Simulation summary

Task: estimate the DFT-r2SCAN result for an In atom (bonded to 5 O at 2.07 to 2.22 Å) in amorphous indium gallium zinc oxide with an atomic ratio of In:Ga:Zn = 2:1:1 (defect-free, quenched sample 1) (remark: such values missed their lab check, which had only other elements; a learned potential made the glass).
Answer: ¹¹⁵In NQCC (C_Q) -131 MHz and quadrupole asymmetry parameter η 0.39

Q: What does HSE06//r2SCAN+rVV10 give for the reaction O(surface) + 2 HF(g) → 2 F(surface) + H2O(g) on initially clean amorphous Al2O3 with 7.2 O atoms per nm² each replaced by 2 F (1.11 nm² cell) (remark: not checked against measurements; a rebuilt layer, which a real surface needn't reach; one patch of a glass that a learned potential made; the slab may be too thin)?
A: The mean ΔE_rxn from zero up to this coverage is -1.78 eV and the average reaction energy from 5.4 per nm² to this coverage is -1.38 eV.

Task: estimate the CCSD(T)//PBE0-D3(BJ) result for the gas-phase reaction GeCl3(NiPr2) → GeHCl3 + iPrN=CMe2 (remark: not checked against measurements).
Answer: reaction enthalpy change, ΔH_rxn (298 K) 92.6 kJ mol⁻¹

Q: What does DFT-r2SCAN give for an O atom (bonded to 1 In and 2 Zn; 3.43 Å from the defect) at an O vacancy (charge +2; the missing O was bonded to 2 Ga and 1 Zn; nearest metals Ga at 2.1 Å, Zn at 2.4 Å, Zn at 3.1 Å, Ga at 3.2 Å and Zn at 3.5 Å) in amorphous indium gallium zinc oxide with an atomic ratio of In:Ga:Zn = 1:1:2 (remark: not checked against measurements; a learned potential made the glass; without the cell's charged background, about 0.2 eV higher per unit of positive charge; with the core hole its sign may differ)?
A: The initial-state O 1s binding energy relative to the average for oxygen in the defect-free film is -0.12 eV and the O 1s binding energy shift in the initial-state approximation, relative to the same atom without the defect is -0.01 eV.

Q: What does PBEsol + Landauer transport give for the fcc Rh Σ7(321)[-111] symmetric tilt GB with Cu solute (substituting for Rh, 1.23 solute atoms per nm²) (remark: the same calculation in r2SCAN missed its lab check on pure metals' clean boundaries; may not be converged)?
A: The solute-induced increase in specific grain boundary resistance is -0.014 fΩ m², the resistance–area product (RA) is 0.493 fΩ m², the average reflection probability R is 53.1 % and the Landauer G/A is 1.077 ×10¹⁵ S/m².

Task: estimate the DFT-r2SCAN result for Ta at the coincidence interface of Ru(0001) with Ta-terminated WC-type TaN(0001) (one solute atom per 1.01 nm², matched at 16:13 surface cells, rotated by 13.9°, TaN strained by 2.2% and 2.2%) (remark: not checked against measurements; an idealized interface, with no sites tried inside the TaN).
Answer: energy change on moving the solute from a substitutional site in bulk Ru to the most stable segregation site -0.21 eV

Task: estimate the DFT-r2SCAN result for Chevrel-type CdMo6S8 (r2SCAN structure).
Answer: (ρ₀λ)_a, constant mean free path 33.6 ×10⁻¹⁶ Ω m², (ρ₀λ)_c, constant mean free path 27.5 ×10⁻¹⁶ Ω m² and ρ·λ (constant-MFP model, with ρ taken as 3/Tr σ) 31.3 ×10⁻¹⁶ Ω m²

Q: What does transition-state theory on HSE06-D3(BJ)//r2SCAN+rVV10 give for the reaction O-H* + HfCl4 → O-HfCl3* + HCl at a full inhibitor layer of butanethiol (bound by BuSH + OH* → C4H9S* + H2O; 3.3 per nm²), less one molecule per cell, on a-HfO2 with an OH site density of 6.7 sites/nm² (1.19 nm² cell, gas at 10 Pa) (remark: not checked against measurements; one patch of a glass that a learned potential made; the separated products may be too high; with estimated vibrations)?
A: The activation energy from the local Arrhenius slope for gaseous product desorption at 250 °C is 0.51 eV and the log10 of the desorption rate constant of the gaseous product in s⁻¹ at 250 °C is 9.4.

Q: What does ωB97M-V//ωB97X-D3(BJ) give for the gas-phase ion-pair formation e⁻ + CH2FCH=CH2 → C2H3⁺ + CH2F⁻ + e⁻ (parent molecule: 3-fluoropropene) (remark: not checked against measurements)?
A: The reaction threshold energy from thermochemistry at 0 K is 12.58 eV.

Task: estimate the DFT-HSE06 result for near-interfacial V_O in an amorphous HfO2/In3GaZn2O8 bilayer, both layers amorphous (2.1 Å into the amorphous HfO2 from interface 2, at a site bonded to 4 Hf) (remark: one site in one model; shallow levels aren't counted; a lower structure may be missing).
Answer: thermodynamically stable charge state for all Fermi levels in the gap of amorphous In3GaZn2O8 2 e

Task: estimate the r2SCAN with semicore states result for an In atom (bonded to 5 O at 2.07 to 2.28 Å) in amorphous indium gallium zinc oxide with an atomic ratio of In:Ga:Zn = 4:2:3 (defect-free, quenched sample 2) (remark: such values missed their lab check, which had only other elements; a learned potential made the glass).
Answer: ¹¹⁵In NQCC (C_Q) -312 MHz

Q: What does rev-vdW-DF2 on r2SCAN+rVV10 geometries give for a single Ru adatom on free-standing monolayer h-BN with one B monovacancy under 4% biaxial tensile strain (remark: the same calculation in r2SCAN+rVV10 missed its lab check)?
A: The adsorption energy at the most stable site, relative to the isolated atom (positive = bound) is 9.48 eV, the energy of the transition state for crossing the sheet, with the free atom as zero is -8.44 eV, the energy at the global minimum site vs. adatom on the pristine sheet is -7.96 eV and the energy of the penetration transition state referenced to the adatom on the pristine sheet is -6.93 eV.